{"compound": "tetragonal Ni7V", "space_group": "I4/mmm", "method": "WC", "remark": "doubtful: it includes the strain energy of another functional's geometry", "formation energy [eV/atom]": -0.13}